C54 TiSi2 (Fddd), (010) surface, film 8.1 angstroms in thickness by DFT (LDA) -> electronic DOS in a window of about ±0.2 eV centered on the Fermi energy 0.539 states/eV per atom